Calculated properties

Within r2SCAN+D3(BJ)-ATM, Cd2GeSe4 [I-42m, #121] is found to have an average high-frequency dielectric constant of 6.141 and an isotropically averaged refractive index n(λ → ∞) of 2.478.

delafossite PdCoO2 (-1.2% (0001) biaxial strain) was studied in r²SCAN, where its min. optical phonon freq. at Γ (imag. as negative) equals 161.8 cm-1.

Within HISS+SOC, chalcopyrite MgGeP2 (+2% (100) biaxial strain, out-of-plane dimension fixed) (remark: without LO-TO splitting) is found to have a maximum zone-center phonon frequency (no LO-TO splitting) of 386 cm-1.

IrNi2Cu [P4/mmm, #123] was studied in HSE06, where its N(E) within ~0.4 eV of EF equals 0.745 states/eV per atom.